First-principles data

Formula	Space group	Case	Theory	Remark	Result	expt.
rhombohedral ZnZrBr6	R-3	-	PET-OMat-S (machine-learned potential)	-	polycrystalline shear modulus in the Voigt-Reuss-Hill approximation 12.14 GPa; VRH-averaged elastic modulus E 30.22 GPa; elastic tensor component C11 31.48 GPa; elastic tensor component C12 8.23 GPa; elastic tensor component C13 13.38 GPa; elastic tensor component C33 51.77 GPa	-
orthorhombic CuIn5S4Se4	Cmm2	-	PET-OMat-S+D3(BJ) (machine-learned potential)	-	polycrystalline shear modulus in the Voigt-Reuss-Hill approximation 17.99 GPa; VRH-averaged elastic modulus E 46.13 GPa; isotropic Poisson ratio (VRH) 0.282; longitudinal wave velocity of the polycrystalline aggregate 3.452 km s⁻¹; transverse acoustic velocity v_T in polycrystalline form 1.902 km s⁻¹; Debye temperature from elastic constants 213.6 K	-
orthorhombic NbMnSi2	Pmn21	-	PET-OMat-S (machine-learned potential)	-	polycrystalline shear modulus in the Voigt-Reuss-Hill approximation 79.25 GPa; VRH-averaged elastic modulus E 205.3 GPa	-
tetragonal ordered Ga0.5Al0.5Sb	P-4m2	-	PET-OMAD-S+D3(BJ) (machine-learned potential)	-	polycrystalline shear modulus in the Voigt-Reuss-Hill approximation 27.89 GPa; VRH-averaged elastic modulus E 71.51 GPa; elastic tensor component C11 98.15 GPa; elastic tensor component C12 23.32 GPa; elastic tensor component C13 42.70 GPa; elastic tensor component C33 78.75 GPa	-
ScBiMn2O6	R3	-	SevenNet-l3i5 (machine-learned potential)	-	polycrystalline shear modulus in the Voigt-Reuss-Hill approximation 44.64 GPa; VRH-averaged elastic modulus E 118.8 GPa; elastic tensor component C11 198.9 GPa; elastic tensor component C12 111.4 GPa; elastic tensor component C13 78.79 GPa; elastic tensor component C33 146.1 GPa	-
trigonal Hg3S2Se	P3m1	-	r²SCAN	doubtful	polycrystalline shear modulus in the Voigt-Reuss-Hill approximation 13.74 GPa; VRH-averaged elastic modulus E 38.05 GPa; elastic tensor component C11 74.34 GPa; elastic tensor component C12 49.87 GPa; elastic tensor component C13 40.36 GPa; elastic tensor component C33 85.56 GPa	-
trigonal Cd2ZnS3	P3m1	in the Cd2ZnSe3 lattice	PBE	-	polycrystalline shear modulus in the Voigt-Reuss-Hill approximation 19.21 GPa; VRH-averaged elastic modulus E 47.16 GPa; elastic tensor component C11 54.67 GPa; elastic tensor component C12 18.03 GPa; elastic tensor component C13 11.61 GPa	-
trigonal Se	P3121	-	LDA	-	polycrystalline shear modulus in the Voigt-Reuss-Hill approximation 26.29 GPa; VRH-averaged elastic modulus E 64.43 GPa; elastic tensor component C11 53.51 GPa; elastic tensor component C12 15.18 GPa; elastic tensor component C13 34.99 GPa	shear modulus = 9 GPa, Young's modulus = 24 GPa, C11 = 18.6 GPa (trigonal, single crystal, 298 K), C12 = 7.1 GPa (hexagonal, single crystal, 300 K), C13 = 26.2 GPa (hexagonal, single crystal, 300 K)